Be4NaP3 (R-3m) by DFT (PBEsol) => directional harmonic mean hole mass ⟨1/mh*⟩⁻¹ 0.430 m_0
BaMgAg2Ta2O8 (P-3) by r2SCAN meta-GGA => compression modulus 90 GPa
HfBi12O20 (I23), +3.6% isotropic strain within the (001) plane by r2SCAN meta-GGA => calculated minimum vertical band gap 3.086 eV
Li8Se3SO16 (P2) by HSE06 hybrid DFT => calculated band-gap energy 5.84 eV
Nb2WTaSi4P4 (I4mm) by PET-OMat-S (machine-learned potential) => elastic modulus C44 101.1 GPa, Poisson's ratio νH in the Hill approximation 0.227, longitudinal sound velocity vl (polycrystalline) 6.756 km s⁻¹, transverse wave speed cT in a polycrystalline solid 4.014 km s⁻¹, Debye characteristic temperature from elastic data 536.5 K
AuLaGe (P6_3/mmc) by r2SCAN meta-GGA => density 9.432 g/cm³, mean nearest-neighbour distance 2.826 Å, lattice constant a 4.472 Å, lattice constant c 8.304 Å, mean distance between the gold site and the 3 closest atoms 2.582 Å
Mg4Au8Al3Si (Pm-3m) by r2SCAN meta-GGA => E_f -0.39 eV per atom
Cd3MgSe4 (R3m) by r2SCAN meta-GGA => Debye characteristic temperature from elastic data 195.7 K